Relaxed structures from a DFT study of the etch step (*N)2(*NH)Si(OCH3) + HF(g) + H2O(g) → (*N)2SiF(OCH3)···*NH2 + H2O(g) (HF adding across the Si-N back bond (to *NH), with H2O as the proton's relay) on β-Si3N4(0001) with 6.0 NH2 and 6.0 NH per nm²

They can include metastable forms, forms that only their symmetry keeps from distorting, and reference structures, such as a clean host or a free molecule. Many lattices were held, and may come from another functional. Learned potentials proposed many of the starting structures, and made any amorphous part.

A slab (1 C, 1 F, 49 H, 68 N, 2 O and 45 Si atoms), relaxed in r2SCAN+rVV10 with the first 60 atoms held:
166
Lattice="13.1581 0 0 -6.5791 11.3953 0 0 0 25" pbc="T T F"
H 10.907 0.976 6
H 6.859 1.361 6
H 1.971 1.461 6
H 4.328 4.775 6
H 0.28 5.159 6
H 8.55 5.26 6
H -2.251 8.573 6
H 6.859 8.958 6
H 1.971 9.058 6
H 4.546 1.866 6.36
H -0.657 2.727 6.36
H 9.269 3.005 6.359
H -2.033 5.664 6.36
H 5.922 6.525 6.36
H 2.689 6.803 6.359
H 4.546 9.463 6.36
H -0.657 10.323 6.36
H -3.89 10.602 6.359
N 8.772 0 7.197
Si 10.487 0.212 7.197
Si 7.731 1.379 7.197
Si 1.52 2.207 7.197
N -0.203 2.392 7.197
N 4.609 2.426 7.197
N 8.752 2.779 7.197
N 2.193 3.798 7.197
Si 3.908 4.011 7.197
Si 1.152 5.177 7.197
Si 8.099 6.006 7.197
N -1.97 6.225 7.197
N 6.376 6.191 7.197
N 2.173 6.577 7.197
N -4.386 7.597 7.197
Si -2.672 7.809 7.197
Si 7.731 8.975 7.197
Si 1.52 9.804 7.197
N -0.203 9.989 7.197
N 4.609 10.023 7.197
N -4.406 10.375 7.197
N 4.386 0 8.649
N 10.985 1.02 8.649
N 1.97 1.372 8.649
N 6.783 1.406 8.649
Si 5.059 1.591 8.649
Si -1.152 2.42 8.649
Si 9.251 3.586 8.649
N -2.193 3.799 8.649
N 4.406 4.818 8.649
N 0.203 5.205 8.649
N 8.549 5.171 8.649
Si -1.52 5.389 8.649
Si 5.427 6.218 8.649
Si 2.672 7.384 8.649
N 4.386 7.597 8.649
N -2.173 8.617 8.649
N 1.97 8.969 8.649
N 6.782 9.003 8.649
Si 5.059 9.188 8.649
Si -1.152 10.017 8.649
Si -3.908 11.183 8.649
N 8.772 0.002 10.129
Si 10.492 0.2 10.1
Si 7.734 1.389 10.102
Si 1.513 2.214 10.095
N -0.217 2.388 10.101
N 4.616 2.412 10.094
N 8.761 2.789 10.094
N 2.194 3.802 10.115
Si 3.916 4 10.105
Si 1.162 5.188 10.096
Si 8.085 6.006 10.1
N -1.965 6.21 10.093
N 6.361 6.183 10.095
N 2.178 6.593 10.093
N -4.386 7.596 10.131
Si -2.666 7.798 10.103
Si 7.739 8.987 10.101
Si 1.504 9.807 10.102
N -0.221 9.99 10.097
N 4.622 10.013 10.094
N -4.403 10.393 10.097
N 1.964 1.393 11.546
N 0.214 5.211 11.548
Si -1.505 5.383 11.55
Si 2.675 7.411 11.545
N 10.986 1.001 11.561
N 6.787 1.413 11.553
Si 5.065 1.587 11.558
Si -1.154 2.398 11.565
Si 9.252 3.597 11.55
N 4.408 4.796 11.56
N 8.546 5.173 11.552
Si 5.414 6.195 11.558
N 4.392 7.594 11.64
N -2.173 8.6 11.556
N 1.959 8.981 11.554
N 6.796 9.003 11.553
Si 5.081 9.177 11.55
Si -1.169 10.005 11.559
Si -3.923 11.201 11.564
N -2.185 3.79 11.66
N -2.201 11.394 11.654
N 4.55 2.461 12.93
N 8.738 2.72 12.924
N 6.429 6.208 12.933
N -2.013 6.258 12.926
N 2.164 6.555 12.922
N -0.162 9.999 12.94
N 4.561 10.038 12.934
N -4.444 10.328 12.933
Si 10.459 0.206 13.004
Si 7.709 1.355 13.018
Si 1.556 2.23 13
N -0.15 2.379 12.968
Si 3.896 4.038 13.049
Si 1.163 5.187 12.995
Si 8.121 6.006 13.008
Si -2.681 7.833 13.025
Si 7.719 8.951 13.021
Si 1.531 9.789 13.03
N 2.18 3.82 13.136
N -4.382 7.59 13.186
N 2.181 11.39 13.176
H 9.452 2.733 13.645
H 6.099 6.897 13.612
H 4.115 9.402 13.599
H -0.516 10.65 13.641
H 4.258 1.844 13.683
H -0.585 2.93 13.704
H -2.34 5.626 13.651
H 2.851 6.593 13.672
H -3.79 10.429 13.705
O 2.127 1.425 14.317
N 6.723 1.308 14.432
N 8.626 5.145 14.45
H -0.357 6.175 14.398
N -2.23 8.7 14.444
N 6.708 8.838 14.417
N 2.12 9.007 14.446
N 10.939 1.036 14.472
N 4.344 4.825 14.484
N 0.289 5.392 14.501
H 5.996 9.544 14.546
H 11.944 1.019 14.615
H 6.098 2.082 14.613
H 8.13 4.264 14.562
H 5.259 5.223 14.608
H -1.249 8.893 14.593
H 1.883 8.062 14.718
H -0.281 4.632 14.875
H 0.701 0.081 14.999
H 10.912 2.809 15.04
H 10.288 4.24 15.04
H 3.666 5.122 15.175
H 10.493 0.595 15.272
H 7.193 1.011 15.276
O -2.063 3.743 15.286
H 8.458 5.717 15.273
H -2.673 8.377 15.294
H 7.189 8.633 15.282
H 2.174 9.599 15.264
C 1.331 0.903 15.359
H 1.318 5.84 15.428
H 0.704 1.683 15.815
F 2.104 6.239 15.969
H 1.996 0.511 16.134

A slab (1 C, 46 H, 68 N, 1 O and 45 Si atoms), relaxed in r2SCAN+rVV10 with the first 60 atoms held:
161
Lattice="13.1581 0 0 -6.5791 11.3953 0 0 0 25" pbc="T T F"
H 10.907 0.976 6
H 6.859 1.361 6
H 1.971 1.461 6
H 4.328 4.775 6
H 0.28 5.159 6
H 8.55 5.26 6
H -2.251 8.573 6
H 6.859 8.958 6
H 1.971 9.058 6
H 4.546 1.866 6.36
H -0.657 2.727 6.36
H 9.269 3.005 6.359
H -2.033 5.664 6.36
H 5.922 6.525 6.36
H 2.689 6.803 6.359
H 4.546 9.463 6.36
H -0.657 10.323 6.36
H -3.89 10.602 6.359
N 8.772 0 7.197
Si 10.487 0.212 7.197
Si 7.731 1.379 7.197
Si 1.52 2.207 7.197
N -0.203 2.392 7.197
N 4.609 2.426 7.197
N 8.752 2.779 7.197
N 2.193 3.798 7.197
Si 3.908 4.011 7.197
Si 1.152 5.177 7.197
Si 8.099 6.006 7.197
N -1.97 6.225 7.197
N 6.376 6.191 7.197
N 2.173 6.577 7.197
N -4.386 7.597 7.197
Si -2.672 7.809 7.197
Si 7.731 8.975 7.197
Si 1.52 9.804 7.197
N -0.203 9.989 7.197
N 4.609 10.023 7.197
N -4.406 10.375 7.197
N 4.386 0 8.649
N 10.985 1.02 8.649
N 1.97 1.372 8.649
N 6.783 1.406 8.649
Si 5.059 1.591 8.649
Si -1.152 2.42 8.649
Si 9.251 3.586 8.649
N -2.193 3.799 8.649
N 4.406 4.818 8.649
N 0.203 5.205 8.649
N 8.549 5.171 8.649
Si -1.52 5.389 8.649
Si 5.427 6.218 8.649
Si 2.672 7.384 8.649
N 4.386 7.597 8.649
N -2.173 8.617 8.649
N 1.97 8.969 8.649
N 6.782 9.003 8.649
Si 5.059 9.188 8.649
Si -1.152 10.017 8.649
Si -3.908 11.183 8.649
N 8.773 0.001 10.132
Si 10.494 0.2 10.102
Si 7.738 1.39 10.102
Si 1.509 2.213 10.094
N -0.218 2.389 10.099
N 4.616 2.413 10.095
N 8.763 2.79 10.094
N 2.193 3.802 10.12
Si 3.914 4 10.099
Si 1.159 5.191 10.099
Si 8.087 6.005 10.101
N -1.964 6.209 10.094
N 6.362 6.189 10.093
N 2.181 6.592 10.095
N -4.386 7.596 10.129
Si -2.665 7.796 10.102
Si 7.737 8.985 10.101
Si 1.505 9.806 10.101
N -0.22 9.99 10.095
N 4.617 10.01 10.095
N -4.403 10.39 10.095
N 1.966 1.387 11.543
N 10.994 0.999 11.56
N 6.79 1.417 11.554
Si 5.07 1.583 11.555
Si -1.154 2.4 11.567
Si 9.252 3.598 11.556
N 4.415 4.801 11.551
N 0.213 5.218 11.55
N 8.539 5.171 11.553
Si -1.506 5.385 11.557
Si 5.42 6.206 11.555
Si 2.667 7.402 11.555
N 4.386 7.595 11.649
N -2.17 8.599 11.554
N 1.952 8.975 11.554
N 6.791 9.006 11.552
Si 5.074 9.182 11.556
Si -1.169 10.005 11.556
Si -3.921 11.197 11.559
N -2.185 3.792 11.659
N -2.2 11.394 11.652
N 4.555 2.453 12.936
N 8.751 2.722 12.935
N 6.424 6.206 12.937
N -2.013 6.254 12.938
N 2.166 6.536 12.94
N -0.163 10.011 12.938
N 4.56 10.047 12.942
N -4.437 10.327 12.931
Si 10.468 0.224 13.019
Si 7.72 1.361 13.015
Si 1.552 2.227 12.992
N -0.147 2.393 12.964
Si 3.898 4.031 13.013
Si 1.144 5.169 13.009
Si 8.12 6.002 13.016
Si -2.682 7.828 13.02
Si 7.719 8.95 13.015
Si 1.53 9.803 13.017
N 2.195 3.813 13.133
N 8.773 7.592 13.177
N 2.185 11.392 13.178
H 9.51 2.665 13.617
H -0.469 3.109 13.621
H -2.436 5.623 13.621
H 2.923 6.485 13.623
H 6.096 6.895 13.616
H 4.121 9.411 13.611
H -0.509 10.68 13.626
H 4.216 1.825 13.659
H -3.751 10.383 13.68
O 2.112 1.447 14.336
N 10.885 1.139 14.424
N 6.721 1.3 14.427
N 4.322 4.924 14.428
N 0.149 5.068 14.418
N 8.687 5.171 14.422
N -2.244 8.721 14.433
N 6.706 8.84 14.413
N 2.095 8.976 14.426
H 8.38 4.216 14.548
H 6.005 9.558 14.537
H 11.858 1.371 14.563
H 6.091 2.075 14.581
H 5.299 5.14 14.571
H -0.527 5.803 14.576
H 1.784 8.024 14.565
H -1.261 8.909 14.578
H 0.604 0.083 14.775
C 1.294 0.772 15.269
H 10.454 0.816 15.281
H 7.221 1.064 15.274
H 3.886 4.585 15.276
H 0.64 4.818 15.267
H 8.606 5.703 15.279
H -2.685 8.392 15.282
H 7.203 8.657 15.275
H 2.038 9.515 15.28
H 1.94 0.193 15.936
H 0.722 1.487 15.878
